Calculated properties

We ran optB88-vdW on a substitutional N impurity at the S site (NS) in Sc5Sb3S (P-31m, trigonal) (1 in 6) and found that its electronic density of states near the Fermi level (within about 0.4 eV) is 0.749 states/eV per atom.
When a substitutional Ba impurity at the La site (BaLa) in LaPdP (lanthanum palladium phosphide) (P63/mmc, hexagonal) (1 in 8) is calculated with DFT (PBEsol) (remark: doubtful), the electronic density of states near the Fermi level (within about 0.4 eV) is 0.238 states/eV per atom.
We ran DFT (LDA) on the Zr-Pd-Zn compound Zr3PdZn2 (P4/mmm, tetragonal) and found that its electronic density of states near the Fermi level (within about 0.4 eV) is 0.799 states/eV per atom.
When a substitutional Nb impurity at the W site (NbW) (site 2 of 2) in W-Ir-Rh compound WIrRh2 (Amm2, orthorhombic) (1 in 8) is calculated with hybrid DFT (HSE06), the electronic density of states near the Fermi level (within about 0.4 eV) is 0.482 states/eV per atom.